DFT results

Q: What does LDA give for a neutral Cr vacancy in AuInCr4S8 in F-43m (28-atom cell)?
A: The theoretical HOMO-LUMO energy gap ΔEHL is 0.000 eV.

Q: What does DD-RSH-CAM give for a Te substitutional on I (TeI) in NaH2I in P21/m (on 1 of 8 sublattice sites)?
A: The theoretical HOMO-LUMO energy gap ΔEHL is 3.102 eV, the M_tot per cell is 1 Bohr magnetons and the maximum spin magnetic moment on a single atom is 0.592 Bohr magnetons.